| formula | symmetry | case | theory | remark | result |
|---|---|---|---|---|---|
| AmBr<sub>2</sub> | P2<sub>1</sub>/c | - | DFT-PBEsol | - | shear modulus (Hill average) 10.41 GPa; Young's modulus (Hill average) 26.56 GPa; largest spin moment on one atom 6.528 μB; Poisson's ratio (Hill average) 0.276; longitudinal speed of sound in a polycrystal 2.146 km/s; transverse speed of sound in a polycrystal 1.193 km/s |
| SrTlO<sub>6</sub>Br | P312 | - | DFT (LDA) | - | shear modulus (Hill average) 35.34 GPa; Young's modulus (Hill average) 94.05 GPa; elastic constant C11 185.3 GPa; elastic constant C12 116.8 GPa; elastic constant C13 54.41 GPa |
| Mg<sub>2</sub>HgS<sub>2</sub>Te | Imm2 | at the lattice parameters of Cd<sub>2</sub>HgS<sub>2</sub>Te | DFT-PBEsol | - | shear modulus (Hill average) 16.34 GPa; Young's modulus (Hill average) 42.96 GPa; Poisson's ratio (Hill average) 0.314; longitudinal speed of sound in a polycrystal 3.712 km/s; transverse speed of sound in a polycrystal 1.931 km/s |
| Hf<sub>2</sub>IrGe<sub>2</sub> | P4/mbm | - | MACE-MPA-0 (machine-learned potential) | - | shear modulus (Hill average) 77.73 GPa; Young's modulus (Hill average) 202.0 GPa; elastic constant C11 256.1 GPa; elastic constant C12 136.2 GPa; elastic constant C13 131.2 GPa; elastic constant C33 211.1 GPa |
| MnFe<sub>5</sub>Ni<sub>6</sub> | Cmmm | - | MEAM (force field) | - | shear modulus (Hill average) 69.82 GPa; Young's modulus (Hill average) 184.9 GPa; Poisson's ratio (Hill average) 0.324; longitudinal speed of sound in a polycrystal 5.712 km/s; transverse speed of sound in a polycrystal 2.912 km/s; elastic Debye temperature 429.9 K |
| CsHgAlCl<sub>6</sub> | P312 | - | DFT-PBEsol | - | shear modulus (Hill average) 5.74 GPa; Young's modulus (Hill average) 15.57 GPa; elastic constant C11 32.80 GPa; elastic constant C12 20.44 GPa; elastic constant C13 11.59 GPa |
| Sn<sub>3</sub>PtS<sub>7</sub>Te | R3m | - | MACE-MPA-0 (machine-learned potential) | - | shear modulus (Hill average) 21.66 GPa; Young's modulus (Hill average) 54.68 GPa; elastic constant C11 62.72 GPa; elastic constant C12 21.33 GPa; elastic constant C13 22.52 GPa; elastic constant C33 92.12 GPa |
| IrZn<sub>7</sub> | Fm-3m | - | SevenNet-l3i5 (machine-learned potential) | - | shear modulus (Hill average) 8.93 GPa; Young's modulus (Hill average) 26.06 GPa; elastic constant C11 123.3 GPa; elastic constant C12 97.38 GPa; elastic constant C44 6.93 GPa; Poisson's ratio (Hill average) 0.459 |
| RhIn<sub>2</sub> | Fm-3m | - | PET-OMat-S (machine-learned potential) | - | shear modulus (Hill average) 28.47 GPa; Young's modulus (Hill average) 77.36 GPa; elastic constant C11 128.9 GPa; elastic constant C12 72.06 GPa; elastic constant C44 28.50 GPa; Poisson's ratio (Hill average) 0.358 |
| CoGa<sub>2</sub>Al<sub>6</sub> | P-62m | - | MACE-MPA-0 (machine-learned potential) | - | shear modulus (Hill average) 21.44 GPa; Young's modulus (Hill average) 59.07 GPa; elastic constant C11 120.4 GPa; elastic constant C12 71.87 GPa; elastic constant C13 69.48 GPa; elastic constant C33 82.04 GPa |
| GdYO4 | Cm | - | MACE-MPA-0 (machine-learned potential) | - | shear modulus (Hill average) 48.00 GPa; Young's modulus (Hill average) 130.0 GPa; Poisson's ratio (Hill average) 0.354; longitudinal speed of sound in a polycrystal 5.784 km/s; transverse speed of sound in a polycrystal 2.750 km/s; elastic Debye temperature 386.6 K |
| Zr<sub>3</sub>Zn<sub>4</sub>Si<sub>2</sub> | P-62m | - | PET-OMAD-S (machine-learned potential) | - | shear modulus (Hill average) 46.98 GPa; Young's modulus (Hill average) 124.6 GPa; elastic constant C11 158.9 GPa; elastic constant C12 77.65 GPa; elastic constant C13 115.6 GPa; elastic constant C33 154.0 GPa |
| BaZnCdGa2 | Imm2 | on the lattice of BaZnInGa2 | PET-OMAD-S (machine-learned potential) | - | shear modulus (Hill average) 24.21 GPa; Young's modulus (Hill average) 61.57 GPa; Poisson's ratio (Hill average) 0.272; longitudinal speed of sound in a polycrystal 3.430 km/s; transverse speed of sound in a polycrystal 1.920 km/s; elastic Debye temperature 223.8 K |
| Pb<sub>2</sub>CdSnTe<sub>4</sub> | P-1 | - | PET-OMat-S (machine-learned potential) | - | shear modulus (Hill average) 17.10 GPa; Young's modulus (Hill average) 44.83 GPa; highest zone-centre vibration of the computed cell 115.5 cm⁻¹; energy relative to the Cmmm order -5.869 meV/atom; Poisson's ratio (Hill average) 0.310; longitudinal speed of sound in a polycrystal 2.933 km/s |
| Li2ZnGeS4 | Aem2 | - | SevenNet-l3i5+D3(BJ) (machine-learned potential) | - | shear modulus (Hill average) 18.29 GPa; Young's modulus (Hill average) 48.79 GPa; highest zone-centre vibration of the computed cell 439.9 cm⁻¹; energy relative to the I-4 order 9.542 meV/atom; Poisson's ratio (Hill average) 0.334; longitudinal speed of sound in a polycrystal 4.950 km/s |
| Sr<sub>3</sub>VN<sub>3</sub> | Cmcm | - | MACE-MPA-0 (machine-learned potential) | - | shear modulus (Hill average) 36.82 GPa; Young's modulus (Hill average) 93.70 GPa; Poisson's ratio (Hill average) 0.272; longitudinal speed of sound in a polycrystal 5.117 km/s; transverse speed of sound in a polycrystal 2.863 km/s; elastic Debye temperature 356.9 K |
| In<sub>2</sub>CN<sub>2</sub>O<sub>2</sub> | P6<sub>3</sub>/mmc | - | DFT-PBEsol | - | shear modulus (Hill average) 19.47 GPa; Young's modulus (Hill average) 55.83 GPa; elastic constant C11 166.6 GPa; elastic constant C12 134.0 GPa; elastic constant C13 111.6 GPa |
| BeFe<sub>2</sub>Si | P4/mmm | - | DFT (r2SCAN) | doubtful: differences from other cells or methods may come from unequal k-meshes, smearings or other settings | shear modulus (Hill average) 122.3 GPa; Young's modulus (Hill average) 312.4 GPa; elastic constant C11 334.4 GPa; elastic constant C12 172.5 GPa; elastic constant C13 179.1 GPa; elastic constant C33 370.7 GPa |
| NaLiSn2Cl6 | R3 | - | MACE-MPA-0 (machine-learned potential) | - | shear modulus (Hill average) 3.63 GPa; Young's modulus (Hill average) 9.35 GPa; elastic constant C11 17.59 GPa; elastic constant C12 9.98 GPa; elastic constant C13 2.04 GPa; elastic constant C33 9.63 GPa |
| Fe<sub>2</sub>Cu<sub>3</sub>Ge | P6<sub>3</sub>/mmc | - | SevenNet-0 (machine-learned potential) | - | shear modulus (Hill average) 53.11 GPa; Young's modulus (Hill average) 141.3 GPa; elastic constant C11 231.1 GPa; elastic constant C12 110.9 GPa; elastic constant C13 82.73 GPa; elastic constant C33 233.7 GPa |
| Cd<sub>2</sub>HgTe<sub>3</sub> | P3m1 | - | PET-OMAD-S (machine-learned potential) | - | shear modulus (Hill average) 11.99 GPa; Young's modulus (Hill average) 32.69 GPa; elastic constant C11 59.96 GPa; elastic constant C12 31.72 GPa; elastic constant C13 27.81 GPa; elastic constant C33 64.08 GPa |
| Cs2ThI6 | Fm-3m | - | DFT-PBEsol | - | shear modulus (Hill average) 5.10 GPa; Young's modulus (Hill average) 13.12 GPa; elastic constant C11 15.36 GPa; elastic constant C12 7.71 GPa; elastic constant C44 6.18 GPa |
| Ti3NbRu2 | P4/mmm | on the lattice of Ti3NbCo2 | PET-OMat-S (machine-learned potential) | - | shear modulus (Hill average) 87.09 GPa; Young's modulus (Hill average) 231.1 GPa; elastic constant C11 381.6 GPa; elastic constant C12 177.0 GPa; elastic constant C13 153.3 GPa; elastic constant C33 293.1 GPa |
| Rn | Fm-3m | - | r²SCAN+D3(BJ) | - | shear modulus (Hill average) 1.97 GPa; Young's modulus (Hill average) 4.92 GPa; elastic constant C11 4.82 GPa; elastic constant C12 2.51 GPa; elastic constant C44 2.81 GPa |